Simulation summary

Q: What does GGA-PBEsol give for CdHg5 in P-62m, hexagonal?
A: The crystal density is 13.42 g/cc, the average nearest-neighbor distance is 3.140 Å, the lattice parameter along the a axis is 5.605 Å, the cell parameter along the c axis is 5.075 Å and the ⟨d⟩ from the Hg site to its 12 NNs is 3.196 Å.

Q: What does GGA-PBEsol give for Ga2B2P3Sb in R3m (+3% biaxial strain in the (0001) plane)?
A: The atomic volume is 18 A^3/atom.